First-principles data

compound & space group & system & functional & DOS near E$_{F}$ (about ±0.4 eV) [states/eV per atom] \\
\hline
Ba2LaCu2TaO8 & P4/mmm & neutral Ba vacancy, 28-atom cell & DFT (PBE) & 0.417 \\
Mo2 Nb1 & P$\bar{3}$m1 & substitutional Sn impurity at the Nb site ($\mathrm{Sn_{Nb}}$), biaxial ε$_{∥}$ = +2.4% in (0001) ({111} in cubic indices), 16.7% Sn & DFT (PBEsol) & 0.660 \\